Simulation summary

Q: What does HISS give for Cs [R-3m]?
A: The near-Fermi-level density of states (DOS, window half-width ≈ 0.2 eV) is 1.103 states/eV per atom and the Fermi velocity averaged over the Fermi surface is 6.219 10⁵ m/s.

Q: What does MS1 give for TiFe4Pd [F-43m] (on the lattice of ZrFe4Pd) (remark: doubtful)?
A: The near-Fermi-level density of states (DOS, window half-width ≈ 0.2 eV) is 0.655 states/eV per atom, the spin polarization near E_F is -53.93 % and the highest spin moment of any atom is 2.612 Bohr magnetons.

Task: estimate the BEEF-vdW result for monoclinic NbAl [Cm].
Answer: near-Fermi-level density of states (DOS, window half-width ≈ 0.2 eV) 0.616 states/eV per atom

Task: estimate the PBEsol result for tetragonal LaAl2Sb [P4/mmm].
Answer: near-Fermi-level density of states (DOS, window half-width ≈ 0.2 eV) 0.490 states/eV per atom, shear modulus (VRH average) 35.93 GPa, Young's modulus (Voigt–Reuss–Hill average) 91.18 GPa, elastic stiffness c11 101.2 GPa, elastic stiffness c12 62.19 GPa and elastic stiffness c13 41.46 GPa

Task: estimate the r2SCAN result for orthorhombic ordered SrRu2GeAs0.5P0.5 [Amm2] (+2% biaxial strain in the (100) plane) (remark: doubtful).
Answer: near-Fermi-level density of states (DOS, window half-width ≈ 0.2 eV) 0.433 states/eV per atom

Q: What does MS-B86bl give for WTa [Fd-3m] (on the lattice of WMo)?
A: The near-Fermi-level density of states (DOS, window half-width ≈ 0.2 eV) is 0.625 states/eV per atom.

Task: estimate the PBEsol result for tetragonal BaMgZnGa2 [I-4m2] (-1% uniaxial strain along [110]).
Answer: near-Fermi-level density of states (DOS, window half-width ≈ 0.2 eV) 0.458 states/eV per atom, strain energy E_s 0.459 meV per atom and longitudinal stress in uniaxial tension (+) or compression (−) -0.708 GPa

Task: estimate the r2SCAN result for KLu2FeS6 [R-3].
Answer: near-Fermi-level density of states (DOS, window half-width ≈ 0.2 eV) 0.262 states/eV per atom, spin polarization near E_F -27.61 % and highest spin moment of any atom 2.801 Bohr magnetons